Computed values

When a free-standing 1.08 nm thick (010) film of orthorhombic PtSi [Pnma, No. 62] (6-monolayer film, J ∥ [001], 300 K) is calculated with r²SCAN (remark: not checked against measurements), the ballistic conductance per width (Fermi level shifted by -0.2 eV) is 3.42 G₀/nm, the ballistic conductance per width (Fermi level shifted by -0.1 eV) is 4.42 G₀/nm, the ballistic conductance per width (Fermi level shifted by +0.1 eV) is 4.92 G₀/nm and the ballistic conductance per width (Fermi level shifted by +0.2 eV) is 5.04 G₀/nm.